DFT results

We ran GGA-PBE on Na2Cs2TeS in P4mm (SL with (m, n) = (1, 1)) and found that its transverse elastic wave velocity in the polycrystal is 1.568 km s⁻¹ and its θD from elastic constants is 157.2 K.